First-principles data

Ru substituting for Si at the Σ11 (113)[1-10] symmetric tilt grain boundary in fluorite CoSi2 (one solute atom per 0.94 nm²) was studied in DFT-r2SCAN (remark: not checked against measurements; the solute relaxes over 1 Å off that site), where its energy of the solute at its most stable segregation site minus that on a substitutional site in bulk CoSi2 equals -1.00 eV.
La on Ti's site in a stack of monoclinic HfO2(001) between Ti3AlC(001) electrodes (electrode surface layer at interface 1, site coordination 4 Al + 1 C + 1 O, 7.5×10¹³/cm²) was studied in DFT-PBEsol (remark: one site in one model; not checked against measurements), where its E^f(EF = EF,electrode) with μ_La from dhcp La and μ_Ti from hcp Ti equals 0.52 eV.
an O vacancy near the interface of Hf0.5Zr0.5O2/SiO2 on Si(001) (0.4 Å into the amorphous SiO2 from interface 3, the second interface of SiO2 with Hf0.5Zr0.5O2, at a site bonded to 1 Hf + 1 Si + 1 Zr, Fermi level at the VBM of Si, against O2 molecules) was studied in DFT-HSE06 (remark: one site in one model; not checked against measurements), where its E_f (q = 0) equals 5.49 eV.
Within HSE06-D3//r²SCAN+rVV10, SiMe3Cl adsorbed on amorphous Al2O3 with 7.2 F per nm² (associative (non-dissociative) adsorption at 0.90 nm⁻²) (remark: not checked against measurements; one small patch, and a learned potential made the glass; the surface is metastable, as it has a lower form) is found to have a binding energy to the surface (negative if bound) of -1.08 eV.
Within ωB97M-V//ωB97X-D3(BJ), dissociative ionization of gaseous VOCl3 into VCl3 + O⁺ + 2 e⁻ by electron impact (remark: not checked against measurements; unsure, as CCSD(T) disagrees) is found to have a reaction threshold energy from thermochemistry at 0 K of 18.85 eV.
Within binary-encounter-Bethe (BEB) theory on Hartree-Fock orbitals with an ωB97M-V threshold, gaseous MoBr2 (name: molybdenum dibromide) (remark: not checked against measurements; Hartree-Fock's electronic state may differ from DFT's) is found to have a total electron-impact ionization cross section Q_ion(10 eV) of 0.116 Å², a total electron-impact ionization cross section Q_ion(12 eV) of 0.736 Å², a total electron-impact ionization cross section Q_ion(15 eV) of 2.98 Å², a total electron-impact ionization cross section Q_ion(20 eV) of 6.34 Å², a total electron-impact ionization cross section Q_ion(30 eV) of 10.1 Å² and a total electron-impact ionization cross section Q_ion(50 eV) of 12.5 Å².
Within transition-state theory on optB88-vdW//r²SCAN+rVV10, the reaction HfI4 → HfI4* (between the inhibitors) at a full inhibitor layer of 3-hexyne (bound by hexyne → C6H9* + ½ H2; 3.2 per nm²), less one molecule per cell, on clean Ru(0001) (1.57 nm² supercell, gas pressure 10 Pa) (remark: not checked against measurements; from a constrained structure, not a true saddle; the inhibitors move aside, over an unknown barrier; the top may be a constrained point on the way into the layer; with estimated vibrations) is found to have a log10 of the net turnover frequency in s⁻¹ at 150 °C, neglecting competing reactions of 0.1, a log10 of the net turnover frequency in s⁻¹ at 250 °C, neglecting competing reactions of -0.1 and a log10 of the net turnover frequency in s⁻¹ at 350 °C, neglecting competing reactions of -0.2.
HI* → H* + I* on Si-terminated TaSi2(10-12) was studied in r²SCAN+rVV10//rev-vdW-DF2 (remark: not checked against measurements; the surface itself rearranges), where its reaction energy at infinite separation of the adsorbed species equals -1.85 eV.
Within r²SCAN + SOC, L12 MgAg3 (Pm-3m) (r2SCAN structure) is found to have a specific Sharvin conductance, (001) plane of 0.830 ×10¹⁵ S/m², a specific Sharvin conductance, (110) plane of 0.896 ×10¹⁵ S/m² and a specific Sharvin conductance, (111) plane of 0.878 ×10¹⁵ S/m².
Within B2GP-PLYP-D3(BJ)//ωB97X-D3(BJ), the gas-phase dissociative ionization e⁻ + SnH(OMe)3 → Sn(OMe)3 + H⁺ + 2 e⁻ (remark: not checked against measurements) is found to have a reaction threshold energy from thermochemistry at 0 K of 16.47 eV.
gaseous AuF3⁻ (doublet, anion of: gold trifluoride) was studied in ωB97X-D3(BJ), where its shortest centre–ligand Au–F bond distance equals 1.980 Å, its longest centre–ligand distance r_max(Au–F) equals 2.073 Å, its F-Au-F bond angle (min.) equals 96 ° and its largest F–Au–F bond angle equals 168 °.
the decomposition of surface-bound CH3CH2C(O)CHCHCCHCH to surface-bound CH3CH2C(O)CCHCCHCH and hydrogen adatom on Mo(110) was studied in optB88-vdW//rev-vdW-DF2 (remark: not checked against measurements), where its reaction energy at infinite separation of the adsorbed species equals -0.44 eV.
Within r²SCAN ΔSCF on r²SCAN+rVV10 geometries, an F atom (bonded to Ta, and to Si of the surface) of intact adsorbed TaF5 on bare Si(100), with buckled dimers (p(2×2)) (coverage 0.85 per nm²) (remark: its lab check passed, but had no case like this; partly dissociated, with a bond stretched by over 18%) is found to have a F 1s binding energy (referenced to the vacuum level of the adsorbate-free surface, calibrated to one measured line) of 691.29 eV.
Ag diffusion via vacancies in Si3Ti5 (P63/mcm, no. 193) (substituting for Ti, as a complex with a vacant Ti site) was studied in optB86b-vdW on r²SCAN geometries (remark: not checked against measurements; activation energies built on it missed their lab check), where its diffusion barrier along [001] equals 2.69 eV, its upper bound on the barrier to 3D long-range migration, Em equals 3.14 eV and its E_saddle,max (solute hops) − E_min (solute–vacancy pair) equals 1.32 eV.
Within HSE06 ΔSCF on r²SCAN+rVV10 geometries, an N atom (bonded to H and 2 C; donating an H bond to O) of intact adsorbed imidazole on amorphous HfO2 with 6.7 OH per nm² (coverage 0.84 per nm²) (remark: its lab check passed, but had no case like this; one small patch, and a learned potential made the glass) is found to have a N 1s binding energy (referenced to the vacuum level of the adsorbate-free surface, calibrated to one measured line) of 405.93 eV.
Within DFT-r2SCAN, an O atom (bonded to 3 Ga; 3.01 Å from the defect) at an O vacancy (charge 0; the missing O was bonded to 1 In, 2 Ga and 1 Zn; nearest metals In at 1.2 Å, Ga at 1.7 Å, Ga at 2.3 Å, Zn at 2.6 Å and In at 3.6 Å) in melt-quenched amorphous InGaZnO4 (quench rate 270 K/ps) (remark: such values missed their lab check; a learned potential made the glass) is found to have a nuclear quadrupole coupling constant C_Q of ¹⁷O of 5.64 MHz and an asymmetry ηQ of the quadrupole coupling tensor of 0.28.
The reaction Mo(cht)(CO)3 → Mo(cht)(CO)2* + CO (Mo(cht)(CO)3 = tricarbonyl(cycloheptatriene)molybdenum) at a full inhibitor layer of bis(dimethylamino)dimethylsilane (bound by SiMe2(NMe2)2 + H* → SiC4H12N* + C2H7N; 2.1 per nm²) on amorphous SiO2 with 4.1 OH/nm² (surface cell area 1.45 nm²) was studied in rev-vdW-DF2//r²SCAN+rVV10 (remark: not checked against measurements; an unconfirmed saddle; one patch of a glass that a learned potential made; other bonds change too; the slab has a lower form), where its saddle-point energy relative to the isolated reactants equals 1.69 eV, its activation barrier from the adsorbed state equals 2.46 eV and its ΔETS, inhibited minus uninhibited surface, each at its best site equals 0.86 eV.
A free-standing (100) slab, 0.75 nm thick, of AlRu (Pm-3m, no. 221) (5 atomic planes, Al termination on each side, ordered H adsorption on the top surface at 5.6 atoms nm⁻²) was studied in PBEsol on rescaled r²SCAN geometries (remark: not checked against measurements), where its energy of adsorption per hydrogen atom from 1/2 H2, negative when bound, neglecting zero-point vibrations equals -0.07 eV.
benzotriazole adsorbed on TiN(111), with a full layer of O in the places of the next N, and H on one O in three (associative (non-dissociative) adsorption at 1.08 nm⁻²) was studied in r²SCAN+rVV10 (remark: an idealized termination), where its E_def(surface) equals 0.08 eV, its energy cost of distorting the adsorbate from its free geometry to its adsorbed geometry equals 0.10 eV, its interaction energy of the deformed adsorbate and surface equals -1.18 eV and its nonlocal correlation contribution to the adsorption energy (dispersion) equals -0.43 eV.
Within r²SCAN+rVV10//rev-vdW-DF2, HCN(ads) → CH(ads) + N(ads) on C54-TiSi2(131) (Si/Ti termination, a < b < c) (remark: the same calculation in rev-vdW-DF2 missed its lab check; the surface itself rearranges) is found to have an activation barrier relative to the adsorbed reactant of 0.55 eV.
Cu9LaMg2 (P63/mmc, no. 194) (crystal structure from r2SCAN) was studied in r²SCAN + SOC + Boltzmann transport with a constant mean free path (remark: the same calculation in r2SCAN missed its lab check), where its apparent carrier density 1/(e·abs(⟨RH⟩)) at 295 K equals 4.31 ×10²² cm⁻³ and its ratio of Hall mobility to mean free path (in nm) at 295 K equals 0.849 cm2/V·s.
An O atom (neighbours Zn at 1.88 Å (which has 4 O), Zn at 1.95 Å (5 O), In at 2.10 Å (5 O); 2.62 Å from the defect) at interstitial H (charge -1; as H on metal; nearest metals In at 1.8 Å, In at 2.5 Å, In at 2.9 Å, Zn at 3.3 Å and Zn at 3.5 Å) in amorphous indium gallium zinc oxide with an atomic ratio of In:Ga:Zn = 4:1:1 was studied in LAK ΔSCF on r²SCAN geometries (remark: not checked against measurements; a learned potential made the glass; usually not the lowest form at this charge; includes a lasting rearrangement of the glass; without the cell's charged background, about 0.2 eV higher per unit of positive charge), where its XPS chemical shift ΔEb of the O 1s level relative to its mean in the defect-free film equals -0.52 eV.
An H atom (of a hydroxyl; nearest O at 0.973 and 2.29 Å; its O has In at 2.22 Å (which has 5 O), In at 2.28 Å (6 O), In at 2.42 Å (5 O)) at interstitial H (charge +1; as a hydroxyl; nearest metals In at 2.6 Å, In at 2.8 Å, In at 2.9 Å, In at 3.0 Å and Ga at 3.1 Å) in amorphous indium gallium zinc oxide with an atomic ratio of In:Ga:Zn = 2:2:1 was studied in DFT-r2SCAN (remark: such values missed their lab check, which had only other elements; a learned potential made the glass), where its NQCC C_Q for ²H equals 0.276 MHz and its asymmetry ηQ of the quadrupole coupling tensor equals 0.03.
the C2H5* fragmentation step giving CH3* + CH2* on an Rh(111) slab was studied in r²SCAN+rVV10//rev-vdW-DF2 (remark: the same calculation in rev-vdW-DF2 missed its lab check; the slab's lower magnetic state isn't used), where its activation barrier relative to the adsorbed reactant equals 0.97 eV.